Computed values

According to DFT-r2SCAN, CsHgPO₄ [Pnma] has a shortest P–O distance of 1.53 angstrom, a shortest Hg–O distance of 2.06 angstrom and a shortest Cs–O distance of 3.08 angstrom.
At the DFT-r2SCAN level, BaAuInSn₂ [I4mm] shows a shortest Au–In distance of 2.71 angstrom, a shortest Au–Sn distance of 2.81 angstrom and a shortest Ba–In distance of 3.71 angstrom.
At the DFT-r2SCAN level, V₆MoFe [Cmmm] shows a shortest V–Fe distance of 2.54 angstrom, a nearest-neighbour spacing d(V–V) of 2.55 angstrom and a shortest V–Mo distance of 2.56 angstrom.
At the DFT-r2SCAN level, HfSi2 [Fddd] shows a nearest-neighbour spacing d(Si–Si) of 2.60 angstrom and a shortest Hf–Si distance of 2.68 angstrom.
According to r²SCAN+U, SrCo(CO3)2 [P-1] has a shortest C–O distance of 1.29 angstrom, a shortest Co–O distance of 2.10 angstrom and a shortest Sr–O distance of 2.54 angstrom.
At the DFT-r2SCAN level, K₃TcO₃ [Cmcm] shows a shortest Tc–O distance of 1.83 angstrom and a shortest K–O distance of 2.69 angstrom.
According to DFT-r2SCAN, SrNiIn₅ [P4/mmm] has a shortest Ni–In distance of 2.75 angstrom and a shortest Sr–In distance of 3.31 angstrom.
At the r²SCAN+U level, Sr₂LuUO₆ [Fm-3m] shows a shortest U–O distance of 2.13 angstrom, a shortest Lu–O distance of 2.16 angstrom and a shortest Sr–O distance of 3.03 angstrom.
At the DFT-r2SCAN level, PrCr₂Al₂₀ [Fd-3m] shows a shortest Cr–Al distance of 2.55 angstrom, a nearest-neighbour spacing d(Al–Al) of 2.70 angstrom and a shortest Pr–Al distance of 3.12 angstrom.
At the DFT-r2SCAN level, Pd₃Au₂Sn [Cmmm] shows a shortest Pd–Sn distance of 2.70 angstrom and a shortest Pd–Au distance of 2.77 angstrom.
At the r²SCAN+U level, CuZn₂WO₆ [P1] shows a shortest W–O distance of 1.84 angstrom, a shortest Cu–O distance of 1.92 angstrom and a shortest Zn–O distance of 1.92 angstrom.
At the DFT-r2SCAN level, MnNi9Ge2 [P4/mmm] shows a shortest Ni–Ge distance of 2.48 angstrom, a nearest-neighbour spacing d(Ni–Ni) of 2.49 angstrom and a shortest Mn–Ni distance of 2.51 angstrom.